DFT results

crystal & space group & functional & result \\
\hline
intermetallic Y$_3$Ir$_2$Ag & No. 123 & r2SCAN & bare conduction-electron plasma energy E$_p$ 4.61 eV; minimum unscreened plasma energy over polarizations 4.39 eV; lowest plasmon energy ħω_pl 11.35 eV; −Re(ε)/Im(ε) at a wavelength of 633 nm 0.63; solar absorptance α$_s$ (opaque) 39 %; T$_{vis}$ of a 10 nm film 45 % \\
intermetallic La$_2$MgRu & No. 63 & r2SCAN+rVV10 & bare conduction-electron plasma energy E$_p$ 2.66 eV; minimum unscreened plasma energy over polarizations 2.33 eV; lowest plasmon energy ħω_pl 11.52 eV; solar absorptance α$_s$ (opaque) 43 %; T$_{vis}$ of a 10 nm film 24 %; spectral extent of optical hyperbolicity 0.00 eV \\
Ca$_3$Pt$_2$Zn$_2$As$_4$ (calcium platinum zinc arsenide) & No. 164 & r2SCAN & bare conduction-electron plasma energy E$_p$ 3.71 eV; minimum unscreened plasma energy over polarizations 0.47 eV; lowest plasmon energy ħω_pl 14.62 eV; solar absorptance α$_s$ (opaque) 60 %; T$_{vis}$ of a 10 nm film 55 %; spectral extent of optical hyperbolicity 0.44 eV \\
LaNiCuIn2 & P4/nmm & r2SCAN & bare conduction-electron plasma energy E$_p$ 4.52 eV; minimum unscreened plasma energy over polarizations 3.65 eV; lowest plasmon energy ħω_pl 11.75 eV; −Re(ε)/Im(ε) at a wavelength of 633 nm 0.23; solar absorptance α$_s$ (opaque) 40 %; T$_{vis}$ of a 10 nm film 31 % \\
intermetallic PaSc$_2$Os$_3$ & No. 164 & r2SCAN & bare conduction-electron plasma energy E$_p$ 5.06 eV; minimum unscreened plasma energy over polarizations 4.91 eV; lowest plasmon energy ħω_pl 13.48 eV; solar absorptance α$_s$ (opaque) 44 %; T$_{vis}$ of a 10 nm film 17 %; spectral extent of optical hyperbolicity 0.00 eV \\
intermetallic TiFeRhSn & No. 216 & r2SCAN & bare conduction-electron plasma energy E$_p$ 2.77 eV; lowest plasmon energy ħω_pl 15.89 eV; solar absorptance α$_s$ (opaque) 48 %; T$_{vis}$ of a 10 nm film 21 %; interband ε$_2$ averaged over 800–2500 nm 30 \\
intermetallic Mg$_2$IrPd & No. 225 & r2SCAN & bare conduction-electron plasma energy E$_p$ 6.54 eV; lowest plasmon energy ħω_pl 15.45 eV; −Re(ε)/Im(ε) at a wavelength of 633 nm 0.69; solar absorptance α$_s$ (opaque) 31 %; T$_{vis}$ of a 10 nm film 29 %; interband ε$_2$ averaged over 800–2500 nm 27 \\
intermetallic HoAu$_2$In & No. 225 & r2SCAN & bare conduction-electron plasma energy E$_p$ 6.53 eV; lowest plasmon energy ħω_pl 12.44 eV; −Re(ε)/Im(ε) at a wavelength of 633 nm 1.7; solar absorptance α$_s$ (opaque) 27 %; T$_{vis}$ of a 10 nm film 36 %; interband ε$_2$ averaged over 800–2500 nm 40 \\
Y2FeCo3 & P63/mmc & r2SCAN & bare conduction-electron plasma energy E$_p$ 3.11 eV; minimum unscreened plasma energy over polarizations 2.94 eV; lowest plasmon energy ħω_pl 14.75 eV; −Re(ε)/Im(ε) at a wavelength of 633 nm 0.17; solar absorptance α$_s$ (opaque) 40 %; T$_{vis}$ of a 10 nm film 23 % \\
intermetallic Y$_3$Ni$_3$Zn & No. 63 & r2SCAN & bare conduction-electron plasma energy E$_p$ 3.20 eV; minimum unscreened plasma energy over polarizations 2.26 eV; lowest plasmon energy ħω_pl 13.35 eV; −Re(ε)/Im(ε) at a wavelength of 633 nm 0.09; solar absorptance α$_s$ (opaque) 39 %; T$_{vis}$ of a 10 nm film 25 % \\
Ba2PtZn & Amm2 & r2SCAN & bare conduction-electron plasma energy E$_p$ 3.07 eV; minimum unscreened plasma energy over polarizations 2.52 eV; lowest plasmon energy ħω_pl 6.27 eV; −Re(ε)/Im(ε) at a wavelength of 633 nm 0.52; solar absorptance α$_s$ (opaque) 48 %; T$_{vis}$ of a 10 nm film 45 % \\
intermetallic Mg$_4$Zr$_3$ & No. 139 & r2SCAN & bare conduction-electron plasma energy E$_p$ 3.77 eV; minimum unscreened plasma energy over polarizations 2.00 eV; −Re(ε)/Im(ε) at a wavelength of 633 nm 0.15; solar absorptance α$_s$ (opaque) 39 %; T$_{vis}$ of a 10 nm film 21 %; interband ε$_2$ averaged over 800–2500 nm 39 \\
intermetallic Sr$_2$NiRh$_3$Sn$_4$ & No. 115 & r2SCAN & bare conduction-electron plasma energy E$_p$ 4.06 eV; minimum unscreened plasma energy over polarizations 2.54 eV; lowest plasmon energy ħω_pl 11.87 eV; −Re(ε)/Im(ε) at a wavelength of 633 nm 0.57; solar absorptance α$_s$ (opaque) 36 %; T$_{vis}$ of a 10 nm film 40 % \\
intermetallic Sc$_5$IrAl$_4$ & No. 123 & r2SCAN & bare conduction-electron plasma energy E$_p$ 3.39 eV; minimum unscreened plasma energy over polarizations 2.36 eV; lowest plasmon energy ħω_pl 14.49 eV; solar absorptance α$_s$ (opaque) 45 %; T$_{vis}$ of a 10 nm film 18 %; spectral extent of optical hyperbolicity 0.00 eV \\
intermetallic HfZr$_2$Zn$_2$ & No. 127 & r2SCAN & bare conduction-electron plasma energy E$_p$ 3.57 eV; minimum unscreened plasma energy over polarizations 2.62 eV; lowest plasmon energy ħω_pl 16.30 eV; −Re(ε)/Im(ε) at a wavelength of 633 nm 0.17; solar absorptance α$_s$ (opaque) 44 %; T$_{vis}$ of a 10 nm film 43 % \\
HgPtCl$_5$ (mercury platinum chloride) & No. 15 & r2SCAN+rVV10 & bare conduction-electron plasma energy E$_p$ 2.00 eV; minimum unscreened plasma energy over polarizations 0.07 eV; lowest plasmon energy ħω_pl 1.76 eV; optical transparency window width ΔE above the plasmon 0.70 eV; solar absorptance α$_s$ (opaque) 72 %; T$_{vis}$ of a 10 nm film 83 % \\